Crystal, Space group, Case, Method, Remark, Result
Nb₈Ni₃Au, "C2/m, no. 12", -, HISS+SOC, -, density of states within about 0.4 eV of the Fermi level 0.555 states/eV per atom
CoPtAl2, R3, -, HSE, -, density of states within about 0.4 eV of the Fermi level 0.399 states/eV per atom
TaWSSe₃, "P-3m1, no. 164", at a pressure of 4 GPa, rev-vdW-DF2, -, density of states within about 0.4 eV of the Fermi level 0.340 states/eV per atom
MnFe4Pt3Ni4, Pmmm, -, optB86b-vdW, -, density of states within about 0.4 eV of the Fermi level 0.946 states/eV per atom; spin polarisation near the Fermi level -44.38 %; largest spin moment on one atom 3.315 μB
lacunar spinel Ti₄GaS₈, -, -, HSE, -, density of states within about 0.4 eV of the Fermi level 0.406 states/eV per atom
Ag₂FeSe₂O₆, "R-3m, no. 166", -, OFR2, not the ground state, density of states within about 0.4 eV of the Fermi level 0.117 states/eV per atom; spin polarisation near the Fermi level -89.93 %; largest spin moment on one atom 3.554 μB
Sr₆TaO₈, "Fm-3m, no. 225", "-3% equibiaxial strain in (001), other strain components zero", MS-PBEl, -, "density of states within about 0.4 eV of the Fermi level 0.322 states/eV per atom; energy relative to the unstrained cell 20.94 meV/atom; mean in-plane stress, positive in tension -6.164 GPa"
UGeO₄, "I4₁/amd, no. 141", -, GGA-PBEsol, doubtful, density of states within about 0.4 eV of the Fermi level 0.932 states/eV per atom; spin polarisation near the Fermi level 97.46 %
Ta3NbAl12, Im-3m, -, OFR2, -, density of states within about 0.4 eV of the Fermi level 0.532 states/eV per atom
LaNi₇O₁₂, "Im-3, no. 204", at a pressure of 6 GPa, BEEF-vdW, -, density of states within about 0.4 eV of the Fermi level 0.577 states/eV per atom; spin polarisation near the Fermi level -24.85 %; largest spin moment on one atom 0.551 μB
Cd₃Y₃RhCuZn, "P-62c, no. 190", -, r²SCAN, -, density of states within about 0.4 eV of the Fermi level 0.611 states/eV per atom
Pb₃Nb₂TiO₉, "P-3m1, no. 164", -, optB86b-vdW, -, density of states within about 0.4 eV of the Fermi level 0.320 states/eV per atom
HfZrTi₆Mn₄, "I4/mmm, no. 139", at a pressure of 20 GPa, GGA-PBEsol, "doubtful: the average over energy may be far from the value at the Fermi level itself, and can even change the other way", density of states within about 0.4 eV of the Fermi level 1.093 states/eV per atom
Y₂Ru₃RhB₄C₂, "C222, no. 21", lattice fixed to that of Y₂Co₃RhB₄C₂, TM, "doubtful: the average over energy may be far from the value at the Fermi level itself, and can even change the other way", density of states within about 0.4 eV of the Fermi level 0.615 states/eV per atom
TiRuNiSi3, Pm, -, r²SCAN, -, density of states within about 0.4 eV of the Fermi level 0.418 states/eV per atom
Nb₄WCr₃N₄, "Amm2, no. 38", -, HSE, -, density of states within about 0.4 eV of the Fermi level 0.270 states/eV per atom